Calculated properties

| Compound | Symmetry | Theory | Volume [Å³/atom] |
|---|---|---|---|
| Re3TeSe4 | P-1 | r2SCAN+rVV10 | 24 |
| ZrNiGa | P-62m | DFT-r2SCAN | 16 |
| CuGaSe$_{4}$Sn | I$\bar{4}$ | r2SCAN+rVV10 | 25 |
| CuIn$_{2}$Mg$_{2}$ | I4/mmm | DFT-r2SCAN | 21 |
| ReGa | P4/nmm | DFT-PBE | 15 |
| P$_{2}$RuTcTh | Pnma | DFT-r2SCAN | 18 |
| Br$_{6}$CaTi | R3 | rev-vdW-DF2 | 31 |
| K$_{2}$O$_{3}$Zn$_{2}$ | P2$_{1}$/c | DFT-r2SCAN | 15 |